Crystal  Case  Functional  Remark  Result
a-InGaZnO$_{4}$ at a low density of 5.53 g/cm³  In atom (bonded to 5 O at 2.06 to 2.22 Å), sample 4, generated by quenching, no defect introduced  HSE06 on r2SCAN geometries  such values missed their lab check, which had only other elements; a learned potential made the glass  ¹¹⁵In quadrupolar coupling constant C_Q -258 MHz
amorphous InGaZnO_x (In/Ga/Zn molar ratio 2/2/1)  In atom (bonded to 5 O; 3.20 Å from the defect) at interstitial H (charge -1; as a hydroxyl; nearest metals Ga at 2.4 Å, In at 2.6 Å, In at 2.7 Å, In at 3.2 Å and In at 3.2 Å)  LAK on r2SCAN geometries  such values missed their lab check, which had only other elements; a learned potential made the glass; metals trap two of the electrons, and in HSE06 such forms are almost never as stable as charge +1; includes a lasting rearrangement of the glass  ¹¹⁵In quadrupolar coupling constant C_Q 294 MHz
amorphous InGaZnO_x (In/Ga/Zn molar ratio 5/1/3)  In atom (bonded to 6 O at 2.10 to 2.34 Å), sample 4, generated by quenching, no defect introduced  r2SCAN with semicore states  such values missed their lab check, which had only other elements; a learned potential made the glass  ¹¹⁵In quadrupolar coupling constant C_Q -165 MHz
a-InZnO (In:Zn = 1:1)  In atom (bonded to 6 O; 2.67 Å from the defect) at interstitial H (charge -1; as a hydroxyl; nearest metals In at 2.3 Å, In at 2.7 Å, Zn at 2.8 Å, In at 2.8 Å and Zn at 3.0 Å)  HSE06 on r2SCAN geometries  such values missed their lab check, which had only other elements; a learned potential made the glass; it may ionize in a larger cell; metals trap two of the electrons, and in HSE06 such forms are almost never as stable as charge +1; includes a lasting rearrangement of the glass  ¹¹⁵In quadrupolar coupling constant C_Q -114 MHz
amorphous In-Zn oxide (In:Zn = 2:1)  In atom (bonded to 7 O; to 6 O without the defect; 3.69 Å from the defect) at interstitial H (charge -1; as H on metal; nearest metals In at 1.9 Å, In at 1.9 Å, In at 3.0 Å, In at 3.1 Å and In at 3.4 Å)  HSE06 on r2SCAN geometries  such values missed their lab check, which had only other elements; a learned potential made the glass; the structure isn't a minimum in HSE06; usually not the lowest form at this charge  ¹¹⁵In quadrupolar coupling constant C_Q -210 MHz
amorphous In-Ga-Zn oxide (In:Ga:Zn = 2:1:1)  In atom (bonded to 5 O; 3.88 Å from the defect) (the higher in coupling of 2 such) at an O vacancy holding one H (charge +1; as H on metal; the missing O was bonded to 1 In, 1 Ga and 2 Zn; nearest metals In at 1.9 Å, Zn at 2.0 Å, Zn at 2.1 Å, Ga at 2.2 Å and Ga at 3.6 Å)  LAK on r2SCAN geometries  such values missed their lab check, which had only other elements; a learned potential made the glass; the sign means little, as η is near 1  ¹¹⁵In quadrupolar coupling constant C_Q 248 MHz
amorphous InGaZnO_x (In/Ga/Zn molar ratio 5/1/6)  In atom (with a share of the trapped electrons; neighbours O at 2.10, 2.16 and 2.23 Å; nearest metal Zn at 2.56 Å; 3.57 Å from the defect) at interstitial H (charge -1; as a hydroxyl; nearest metals In at 2.2 Å, Zn at 2.4 Å, Zn at 2.5 Å, In at 2.5 Å and In at 2.9 Å)  r²SCAN  such values missed their lab check, which had only other elements; a learned potential made the glass; metals trap two of the electrons, and in HSE06 such forms are almost never as stable as charge +1; includes a lasting rearrangement of the glass  ¹¹⁵In quadrupolar coupling constant C_Q -400 MHz; EFG tensor asymmetry 0.51
amorphous In-Ga oxide (In:Ga = 1:1)  In atom (neighbours O at 2.12, 2.12, 2.14 and 2.27 Å; H at 1.78 and 2.34 Å; nearest metal Ga at 3.07 Å; 1.78 Å from the defect) at an O vacancy holding two H (charge 0; as two H on metals; the missing O was bonded to 2 In and 1 Ga; nearest metals Ga at 1.9 Å, In at 2.1 Å, In at 2.2 Å, Ga at 3.6 Å and In at 3.7 Å)  LAK on r2SCAN geometries  such values missed their lab check, which had only other elements; a learned potential made the glass  ¹¹⁵In quadrupolar coupling constant C_Q -336 MHz; EFG tensor asymmetry 0.63
a-InGaO (In:Ga = 2:1)  In atom (bonded to 7 O at 2.12 to 2.45 Å), sample 1, generated by quenching, no defect introduced  LAK on r2SCAN geometries  such values missed their lab check, which had only other elements; a learned potential made the glass  ¹¹⁵In quadrupolar coupling constant C_Q 129 MHz
a-InGaO (In:Ga = 1:5)  In atom (bonded to 5 O at 2.08 to 2.20 Å), sample 1, generated by quenching, no defect introduced  LAK on r2SCAN geometries  such values missed their lab check, which had only other elements; a learned potential made the glass  ¹¹⁵In quadrupolar coupling constant C_Q 318 MHz
amorphous InGaZnO_x (In/Ga/Zn molar ratio 4/1/1)  In atom (bonded to 5 O; to 6 O without the defect; 2.28 Å from the defect) at an O vacancy holding one H (charge +1; as H on metal; the missing O was bonded to 1 In and 2 Ga; nearest metals Ga at 1.8 Å, In at 2.3 Å, Ga at 2.7 Å, In at 3.6 Å and In at 3.6 Å)  LAK on r2SCAN geometries  such values missed their lab check, which had only other elements; a learned potential made the glass  ¹¹⁵In quadrupolar coupling constant C_Q 351 MHz
amorphous InGaZnO_x (In/Ga/Zn molar ratio 3/1/1)  In atom (with a share of the trapped electrons; neighbours O at 2.12, 2.23, 2.25 and 2.28 Å; H at 2.03 Å; nearest metal Ga at 2.76 Å; 1.98 Å from the defect) at an O vacancy holding one H (charge -1; as H on metal; the missing O was bonded to 3 In and 1 Ga; nearest metals Ga at 1.4 Å, In at 2.0 Å, In at 2.5 Å, In at 3.6 Å and Ga at 3.9 Å)  r²SCAN  such values missed their lab check, which had only other elements; a learned potential made the glass; metals trap two of the electrons, and in HSE06 such forms are almost never as stable as charge +1  ¹¹⁵In quadrupolar coupling constant C_Q 215 MHz; EFG tensor asymmetry 0.50